At the LDA level, the (11-20) surface of α-Ti (P63/mmc) (10.3 Å film) (remark: doubtful: it includes the strain energy of another functional's geometry) shows a surface energy per unit area of 2.20 J/m2. Experiment gives Ti (P63/mmc) a mean surface energy of 1.7 J/m². At the PBEsol level, a (001) film of NiSi (≈9 Å thick, Ni → Ir substitution at the outermost Ni sites) shows an average nearest-neighbour interatomic distance of 2.336 Å, a z$_{max}$ − z$_{min}$ of the atomic positions of 7.786 Å and a nearest-neighbour distance from a substitution site to the rest of the slab of 2.331 Å. According to PBEsol, a (100)-oriented FeCoAs$_2$ surface (Pmn2$_1$) (6.8 Å thin film) (remark: doubtful) has a work function Φ of 4.84 eV. According to PBE, HfSn$_5$C$_6$ (P31m) has a hole conductivity effective mass (directional harmonic mean) of 0.408 m₀.